Sr<sub>2</sub>GdTaO<sub>6</sub> (strontium gadolinium tantalum oxide) (I4/m, no. 87) was studied in hybrid DFT (HSE06), where its computed direct gap E<sub>g</sub>^dir equals 5.26 eV.
Th2Pd2Sn (Cmmm) was studied in DFT (PBEsol), where its mean atomic volume equals 23.3 Å^3/atom.
Within a test of r²SCAN+U's magnetic order (no splitting calculated), BeCoO<sub>2</sub> (beryllium cobalt oxide) (P4<sub>1</sub>2<sub>1</sub>2, no. 92) is found to have a HSE06 mean altermagnetic band splitting of 0.000 eV.
Within DFT (r2SCAN), MgBe<sub>4</sub>B<sub>3</sub> (magnesium beryllium boride) (P4/mmm, no. 123) is found to have a net magnetization of 0.00 μB per atom.
AgPbF<sub>6</sub> (silver lead fluoride) (P-1, no. 2) was studied in DFT (r2SCAN), where its mass density equals 5.81 g/cm^3 and its cohesive energy (E<sub>coh</sub>) equals 3.15 eV/atom.
Ag<sub>2</sub>PdBr<sub>6</sub> (silver palladium bromide) (Pnnm, no. 58) was studied in HSEsol, where its mean atomic volume equals 27.2 Å^3/atom.
Within DFT (r2SCAN), the Re-Ir-Ga compound ReIrGa<sub>4</sub> (F222, no. 22) is found to have a mean atomic volume of 14.4 Å^3/atom.
F<sub>2</sub>Mn<sub>2</sub>O (Cc, no. 9) was studied in r²SCAN+U, where its maximum magnetic moment on an individual atom equals 4.10 Bohr magnetons, its magnetisation μ<sub>0M</sub> equals 0.00 T and its energy by which FM order is favored over the best competing order equals -61.6 meV per magnetic atom.
Within DFT (r2SCAN), PaRu<sub>3</sub>B (protactinium ruthenium boride) (Pm-3m, no. 221) is found to have a mass density of 12.45 g/cm^3, a cohesive energy (E<sub>coh</sub>) of 6.92 eV/atom and a DOS(E<sub>F</sub>) of 0.327 per eV per atom.
Within DFT (r2SCAN), MnFe<sub>2</sub>S<sub>4</sub> (manganese iron sulfide) (Imma, no. 74) is found to have a mass density of 3.93 g/cm^3, a cohesive energy (E<sub>coh</sub>) of 4.19 eV/atom and a DOS(E<sub>F</sub>) of 0.36 per eV per atom.
Co<sub>2</sub>H (cobalt hydride) (I4<sub>1</sub>/amd, no. 141) was studied in DFT (r2SCAN), where its ΔH<sub>f</sub> equals 0.11 eV/atom.
Within r²SCAN+rVV10, MoTe<sub>2</sub> (molybdenum telluride) (P6<sub>3</sub>/mmc, no. 194) is found to have a mean atomic volume of 27.0 Å^3/atom.